First-principles data

Task: estimate the r²SCAN result for Pt2ZrIn [Fm-3m, cubic].
Answer: formation energy -0.9 eV per atom

Task: estimate the GGA-PBE result for Pt3In7 [Im-3m].
Answer: formation energy -0.4 eV per atom

Task: estimate the r²SCAN+rVV10 result for LuCBr [C2/m, monoclinic].
Answer: formation energy -1.2 eV per atom

Q: What does r²SCAN give for KZnP [P-6m2, hexagonal]?
A: The formation energy is -0.6 eV per atom.

Task: estimate the GGA-PBE result for Th3Pa [Pm-3m, cubic].
Answer: formation energy 0.1 eV per atom

Q: What does r²SCAN give for Cs3Li2Y5O10 [R3m]?
A: The formation energy is -3.0 eV per atom.